Computed values

When the gas-phase reaction SiCl(CH3)3 + SiH3OH → Si(CH3)3(OSiH3) + HCl (second reactant: a molecular model of a lone silanol, in its smallest model; surface modeled: silica) is calculated with transition-state theory with Eckart tunneling on PW6B95-D3(BJ)//ωB97X-D3(BJ) (remark: not checked against measurements), the log₁₀ of the rate coefficient in cm³ molecule⁻¹ s⁻¹ at 100 °C in the high-pressure limit is -29.6, the log₁₀ of the rate coefficient in cm³ molecule⁻¹ s⁻¹ at 200 °C in the high-pressure limit is -26.5, the log₁₀ of the rate coefficient in cm³ molecule⁻¹ s⁻¹ at 300 °C in the high-pressure limit is -24.5 and the log₁₀ of the rate coefficient in cm³ molecule⁻¹ s⁻¹ at 400 °C in the high-pressure limit is -23.0.

We ran RPBE-D3//r2SCAN+rVV10 on atomic O adsorbed on hydroxylated bixbyite Y2O3(111), with 3.1 bridging OH per nm² (coverage 0.52 per nm²) (remark: not checked against measurements; a bond of the surface opens) and found that its electronic adsorption energy ΔE_ads, exothermic negative is -2.81 eV and its binding energy relative to ½ O2 (negative = more stable than ½ O2) is 0.09 eV.

When polar Pca2₁ HfO2 with cation-site fractions of 6.25% Gd and 6.25% Nb (stress-free, one quasi-random Hf28Gd2Nb2O64 cell, uniform polarization reversal with the polar and spacer layers swapping roles) is calculated with r2SCAN+rVV10 (remark: another path to the same state is lower; 4f levels left out), the transition-state cell volume normalized per cation site is 35.61 Å^3 and the calculated band gap E_g (at the transition state) is 3.96 eV.

When C interstitial at the asymmetric 70° (10 -6 -4 1)/(8 -6 -2 -9) grain boundary in hcp Ru (site ranked 9 of 94 from the most stable by a learned potential, 0.99 solute atoms per nm²) is calculated with PBEsol + Landauer transport (remark: the same calculation in r2SCAN missed its lab check on pure metals' clean boundaries), the excess specific resistance relative to the clean boundary is 0.012 fΩ m², the RA is 0.774 fΩ m², the average probability that an electron coming from the (10 -6 -4 1) grain is reflected is 52.0 %, the average probability that an electron coming from the (8 -6 -2 -9) grain is reflected is 57.8 % and the areal Landauer conductance is 0.7088 ×10¹⁵ S/m².

We ran r2SCAN with semicore states on an O atom (bonded to 1 Ga and 2 Zn at 1.82 to 2.08 Å) in amorphous indium gallium zinc oxide with an atomic ratio of In:Ga:Zn = 1:1:4 (defect-free, quenched sample 1) (remark: such values missed their lab check; a learned potential made the glass) and found that its ¹⁷O quadrupolar coupling constant C_Q is 3.51 MHz.

We ran HSE06+rVV10 on r2SCAN+rVV10 geometries on Ni single atom on a free-standing 1H-WSe2 monolayer with a single O-for-Se substitution in the top Se layer (remark: not checked against measurements) and found that its energy barrier for penetration through the sheet from above, measured from the landing site is 2.03 eV and its penetration barrier from below, relative to the landing site is 2.41 eV.

We ran RPBE on rescaled r2SCAN geometries on the substitutional-interstitial Ru-O pair (Ru on the Cu site) in Cu in Fm-3m, cubic (108-site supercell) (remark: not checked against measurements) and found that its binding energy E_b in the most energetically favorable arrangement identified (positive values indicate attraction) is 0.031 eV.

When an O vacancy holding two H in amorphous In-Ga-Zn oxide (In:Ga:Zn = 1:3:2) (mean over sites) is calculated with DD-PBE0 + transition-state theory with r2SCAN prefactors (remark: a learned potential made the glass; not checked against measurements), the log10(Γ/s⁻¹) of the minimum-barrier 2 H(metal) → H2 transition, q = 0, T = 100 °C is -5.3, the log10(Γ/s⁻¹) of the minimum-barrier 2 H(metal) → H2 transition, q = 0, T = 250 °C is 0.1 and the log10(Γ/s⁻¹) of the minimum-barrier 2 H(metal) → H2 transition, q = 0, T = 400 °C is 3.2.

We ran rev-vdW-DF2//r2SCAN+rVV10 on MoO2Cl2 adsorbed on a full inhibitor layer of dichlorodimethylsilane (bound by SiMe2Cl2 + H* → SiC2H6Cl* + HCl; 2.6 per nm²) on amorphous Si3N4 film surface with NH2 and NH site densities of 4.3 and 4.3 nm⁻², respectively (1.16 nm² cell) (remark: not checked against measurements; one patch of a glass that a learned potential made; the slab has a lower form) and found that its molecular adsorption energy (negative if bound) is -0.55 eV.

We ran r2SCAN on oxygen-vacancy–fluorine complex near the interface of an amorphous Al2O3 film on amorphous InGaZn4O7 (5.2 Å into the amorphous Al2O3 from interface 1) (remark: one site in one model; a nearby site is lower; a lower state of another sort isn't counted; includes a wider rearrangement of the stack; a lower structure may be missing; not checked against measurements) and found that its passivation reaction energy referenced to F2 molecules, with the Fermi level at mid-gap of amorphous InGaZn4O7 (negative = exothermic) is -3.52 eV and its ΔE of the reaction defect + HF → passivated defect + 1/2 H2 at E_F = midgap of amorphous InGaZn4O7 (ΔE < 0 exothermic) is -0.71 eV.

When the reaction Cl* + AlMe2* → AlMe2Cl (ligand's removal by a reducing agent's fragment; following AlMe2Cl → AlMe2* + Cl*; the grafted Al is bonded to three Ir of the surface) on bare Ir(111) (1.02 nm² cell) is calculated with r2SCAN+rVV10, the Bader charge on the reacting Al atom in the transition state is 2.27 e, the Bader charge on the reacting C atom in the transition state is -0.39 e and the Bader charge on the reacting Cl atom in the transition state is -0.51 e.

We ran r2SCAN on Ge in Fd-3m, cubic (in tension along [211], other stresses relaxed) and found that its transverse strain perpendicular to the loading direction and to [01-1] at 15% tensile strain is -2.2 %, its transverse strain perpendicular to the loading direction and to [01-1] at 17.5% tensile strain is -2.6 %, its transverse strain perpendicular to the loading direction and to [01-1] at 20% tensile strain is -2.9 % and its transverse strain perpendicular to the loading direction and to [01-1] at 22.5% tensile strain is -3.3 %.